{"compound": "H_i defect in amorphous Sn-Zn oxide, cation ratio Sn:Zn = 1:1", "method": "DD-PBE0", "remark": "a learned potential made the glass; the activation energy is too high, to judge by measurements on In-Ga-Zn oxides", "standard deviation over samples of the long-range migration barrier from the deepest site, charge +1 [eV]": 0.12}
{"compound": "interstitial H in amorphous In-Ga-Mg oxide (In:Ga:Mg = 1:1:1)", "method": "HSE06 (relaxed in HSE06)", "remark": "a learned potential made the glass; the activation energy is too high, to judge by measurements on In-Ga-Zn oxides", "standard deviation over samples of the long-range migration barrier from the deepest site, charge +1 [eV]": 0.30}